Calculated properties

VN (P-6m2), Au migration by the vacancy mechanism, on N's site, paired with a vacancy of N by RPBE on r²SCAN geometries (remark: the same calculation in r2SCAN missed its lab check; an upper bound) → diffusion activation energy at constant vacancy concentration 2.26 eV
YAG (YAG), Cr on the Y site (CrY) by HSE06 (remark: the carriers may be the host's own; a charge may not be stable; this method missed its lab check) → maximum stable charge state, q_max 2 e
diffusion of the Co vacancy along the Σ11 (113)[1-10] symmetric tilt grain boundary in fluorite CoSi2 by PBEsol (remark: not checked against measurements) → defect segregation energy with respect to bulk CoSi2 (negative = bound) -1.52 eV
CHOH* on (CH3)3CN-precovered Mo(110), 2.9 (CH3)3CN nm⁻², A = 1.75 nm² by rev-vdW-DF2 (remark: this method missed its lab check on clean surfaces; an adsorbed state may be short-lived; the clean surface's cell may differ in width) → adsorption energy difference from the bare surface (positive if weaker) 0.21 eV
GaAl3P4 (P-43m), interstitial Ag, an ordered alloy by DD-RSH-CAM → d_min(Ag–P), q = +1 2.48 angstrom, d_min(Ag–P), q = -1 2.34 angstrom
amorphous SiO2 with a surface OH density of 4.1 nm⁻², reaction O-H* + O-InCl2* → (O)2InCl* + HCl (later ligand exchange; following O-H* + InCl3 → O-InCl2* + HCl; the grafted In is bonded to one O and one OH of the surface), simulation cell of area 1.45 nm² by r²SCAN+rVV10 (remark: one patch of a glass that a learned potential made; the saddle may be that of another motion) → TS bond length of the new H-Cl bond 1.29 angstrom, TS bond length of the new In-O bond 2.08 angstrom, saddle-point distance R(O···H) of the bond broken in the reaction 2.75 angstrom, saddle-point distance R(In···Cl) of the bond broken in the reaction 2.86 angstrom
cubic diamond (carbon), Rh substitutional (RhC), charge 0, spin 1/2, about C3v symmetry, nucleus: C with 4 C at 1.52 to 1.54 Å, 3.65 Å from the atom with the most spin, mean of 3 alike by HSE06 → principal ¹³C hyperfine coupling constant of smallest magnitude 6.76 MHz, ¹³C hyperfine tensor eigenvalue with the second-largest absolute value 6.84 MHz, largest-magnitude principal value of the ¹³C hyperfine tensor 10.1 MHz, core-polarization contribution to the ¹³C isotropic hyperfine coupling constant -0.83 MHz
single hydrogen atom at an oxygen vacancy site in amorphous In-Al-Zn oxide, cation ratio In:Al:Zn = 3:1:2, site-averaged, Fermi level at the conduction band minimum (n-type limit), ½O2 and ½H2 references by r2SCAN (remark: a learned potential made the glass; not checked against measurements; some of its traps are shallow in r2SCAN, and may ionise in a larger cell; at some sites another trap is over 1 eV lower) → E_f (q = -1) 4.80 eV